{"compound": "LiCuF2", "space_group": "R-3m", "method": "r²SCAN", "calculated density [g/cm3]": 4.35, "signed distance to the hull of all other phases (positive above) [meV atom⁻¹]": 51, "E_coh [eV atom⁻¹]": 4.03}
{"compound": "Rb2NaMnCl6", "space_group": "I4/m", "method": "r²SCAN+U", "calculated density [g/cm3]": 2.88, "signed distance to the hull of all other phases (positive above) [meV atom⁻¹]": 12}
{"compound": "cubic GeTe", "method": "r²SCAN+rVV10", "net spin moment [μB per atom]": 0.00}
{"compound": "Bi2GeTeO8", "space_group": "P-1", "system": "gap: HSE06, wavelength: 589, thickness: 500", "method": "r²SCAN with independent particles and HSE06's gap, at 589 nm", "real part of the refractive index at 589 nm (provided the direct gap exceeds the photon energy)": 2.25, "double refraction at 589 nm (if that is longer than the direct-gap wavelength)": 0.082}